| Formula | Symmetry | Method | Result |
|---|---|---|---|
| TaMoGaC | #164 | r2SCAN | wavelength (dip in reflectance) 550 nm; reflectance (dip in reflectance) 42 % |
| SrAgGa2Ge | #44 | r2SCAN | plasma frequency 4.48 eV; rms Fermi velocity 8.35 ×10⁵ m/s; resistivity times mean free path 21.6 ×10⁻¹⁶ Ω m²; lowest plasma frequency 3.59 eV; highest plasma frequency 5.21 eV; resistivity times mean free path along best axis 16.3 ×10⁻¹⁶ Ω m² |
| Zr4Ta2Ge3C3 | #15 | r2SCAN | resistivity times mean free path along worst axis 29.1 ×10⁻¹⁶ Ω m² |
| Zr5ZnSb2 | #140 | r2SCAN | states at Fermi level with spin-orbit coupling 0.60 per eV per atom |